Simulation summary

Q: What does r²SCAN give for orthorhombic VTa2PN [Cmcm]?
A: The modulus of elasticity in shear is 118 GPa and the Young's modulus (Y) is 305 GPa.